Calculated properties

Task: estimate the PBE result for Fe$_{Mn}$ (site 1 of 3) in Mn$_{5}$O$_{8}$ (manganese oxide) (C2/m, monoclinic) (1 of 10 replaced).
Answer: lattice constant a 9.779 Å, lattice constant b 5.714 Å, lattice constant c 4.931 Å, mean distance from the doped site to its 5 nearest neighbours 2.033 Å and change in volume per atom -0.391 %